Calculated properties

r2SCAN ΔSCF predicts that an O atom (neighbours Ga at 1.86 Å (which has 4 O), Zn at 1.95 Å (4 O), In at 2.04 Å (5 O); 2.72 Å from the defect) at interstitial H (charge -1; as H on metal; nearest metals Ga at 1.7 Å, Zn at 1.7 Å, Zn at 3.4 Å, In at 3.6 Å and Zn at 3.6 Å) in low-density amorphous structure of InGaZnO$_{4}$ at 4.75 grams per cubic centimetre (remark: not checked against measurements; a learned potential made the glass; usually not the lowest form at this charge; without the cell's charged background, about 0.2 eV higher per unit of positive charge) has a core-level O 1s binding-energy shift (relative to its element's mean in the defect-free film) of -0.67 eV.
PBEsol ΔSCF on r2SCAN+rVV10 geometries gives an O atom (in C9H17N2O3Zr; bonded to H and O; accepting an H bond from O, donating an H bond to O) of the adsorbed product of the step O-Zr(C5H5)(NMe2)2* + O3 → O-Zr(C5H5)(NMe2)(NMeCH2-OOOH)* (earlier: ZrCp(NMe2)3 binds at O-H and loses NMe2 as HNMe2) on α-cristobalite SiO2(101) with 4.9 single silanols per nm² (coverage 0.61 per nm²) (remark: not checked against measurements; the product may have lower forms; less sure, as electrons probably drifted into a level that the hole pulls down) a core-level O 1s binding-energy shift (relative to O bonded to O in gaseous O3) of -2.67 eV.